Q: What does SevenNet-0 (machine-learned potential) give for HgGaSn2O6 (R3, rhombohedral)?
A: The shear modulus (VRH average) is 41.94 GPa, the aggregate Young's modulus Y (VRH) is 112.3 GPa, the elastic constant C11 is 224.7 GPa, the elastic constant C12 is 120.2 GPa, the elastic constant C13 is 73.49 GPa and the elastic constant C33 is 130.0 GPa.

Q: What does PET-OMat-S (machine-learned potential) give for GaAl5P3Sb3 (Cm)?
A: The shear modulus (VRH average) is 31.38 GPa, the aggregate Young's modulus Y (VRH) is 79.78 GPa, the Poisson's ratio from the Hill-averaged bulk and shear moduli is 0.271, the empirically estimated Vickers hardness is 4.739 GPa, the polycrystalline longitudinal sound velocity is 5.255 km/s and the transverse acoustic velocity vT in polycrystalline form is 2.945 km/s.